DFT results

## zinc-blende ZnS(110), with one H2S for each top Zn, a third of them split into SH and H, surface S atom (bonded to 4 Zn; 3.8 Å below the surface's top heavy atom)
r2SCAN+rVV10 results
remark: the surface is metastable, as it has a lower form
smallest bond length d(S–Zn): 2.31 Å
d_max(S–Zn): 2.36 Å